Calculated properties

Task: estimate the PET-OMat-S (machine-learned potential) result for Cu substituting for Ge in hexagonal-diamond Ge [P63/mmc] (1 in 48).
Answer: energy of substitution 1.40 eV